Sr6Ag2Ga [Fmmm] was studied in r2SCAN meta-GGA, where its Vzz(Ag) equals -1.10 ×10²¹ V/m², its electric field gradient asymmetry η at the silver nucleus equals 0.76, its Vzz(Ga) equals -0.68 ×10²¹ V/m², its electric field gradient asymmetry η at the gallium nucleus equals 0.57, its magnitude of the Ga quadrupole coupling constant equals 2.83 MHz and its maximum gallium nuclear quadrupole resonance (NQR) frequency equals 1.49 MHz.
Within r2SCAN meta-GGA, SnHfScC [P6₃mc] is found to have a Vzz(Sc) of 1.26 ×10²¹ V/m², an electric field gradient asymmetry η at the scandium nucleus of 0.00, a magnitude of the Sc quadrupole coupling constant of 6.72 MHz, a maximum scandium nuclear quadrupole resonance (NQR) frequency of 1.44 MHz, a Vzz(Hf) of 10.3 ×10²¹ V/m² and an electric field gradient asymmetry η at the hafnium nucleus of 0.00.